Computed values

With hybrid DFT (HSE06), we obtain for YGaF6 [#225] a calculated band gap of 9.0 eV.
Calculations on W2C [#140] with MACE-MPA-0 (machine-learned potential) yield a highest zone-center phonon frequency of the computed cell of 386.1 cm-1.
Calculations on Nb3Sc2Zn [P4/mmm] with DFT (LDA) yield a V/N of 18 Å3/atom.
With DFT-PBEsol, we obtain for Hf3VC4 [#221] a formation energy per atom of -0.8 eV atom⁻¹.
As measured, CO2 (cubic, Pa-3) has a density of 1.56 g/cm³ (194 K). With DFT (r2SCAN), we obtain for CO2 [C2] an a-axis length of 6.034 Å, a b lattice parameter of 9.967 Å, a lattice parameter c of 3.991 Å, a calculated density of 2.671 g/cm3, a mean distance to the closest neighbouring atom of 1.382 Å and an angle β between the conventional lattice vectors a and c of 114.3 degrees.
Calculations on Nb5Zn [#189] with hybrid DFT (HSE06) yield a softest optical mode frequency at q = 0 (negative if unstable) of -92.91 cm-1.
Calculations on BaSrCa2O2Te2 [P3m1] with MACE-MPA-0 (machine-learned potential) yield a shear modulus (VRH average) of 14.88 GPa, a Young's modulus E in the Hill approximation of 39.12 GPa, an elastic constant C11 of 49.69 GPa, an elastic constant C12 of 27.51 GPa, an elastic constant C13 of 27.31 GPa and an elastic constant C33 of 52.02 GPa.
With PET-MAD-S 1.6 (machine-learned potential), we obtain for ScZr4Cd [#65] (fixed ScZr4In cell) a softest optical mode frequency at q = 0 (negative if unstable) of 96.81 cm-1.
Calculations on MgAgAs [P4/nmm] with DFT-PBEsol yield an elastic constant C33 of 119.2 GPa, an elastic constant C44 of 28.37 GPa, a polycrystalline Poisson's ratio ν (Hill average) of 0.341, a longitudinal acoustic velocity (polycrystalline average) of 4.294 km/s, a transverse wave speed cT in a polycrystalline solid of 2.108 km/s and a Debye temperature (elastic) of 265.9 K.
With DFT (r2SCAN), we obtain for Co3TlAl2 [#123] a calculated density of 9.403 g/cm3, a mean distance to the closest neighbouring atom of 2.501 Å, an a-axis length of 2.873 Å, a lattice parameter c of 9.307 Å and a mean bond length between the Tl site and its 8 nearest neighbours of 2.778 Å.
With MACE-MPA-0 (machine-learned potential), we obtain for Sc2TeS [#194] (ε_biax = -2.4% in the (0001) plane) a strain energy per atom of 11.16 meV per atom and an average in-plane stress (tensile positive) of -3.696 GPa.
With hybrid DFT (HSE06), we obtain for Ca3SiO [#74] (+2% equibiaxial strain in (001), other strain components zero) (remark: without LO-TO splitting) a highest-frequency Γ mode without LO–TO splitting of 369 cm-1.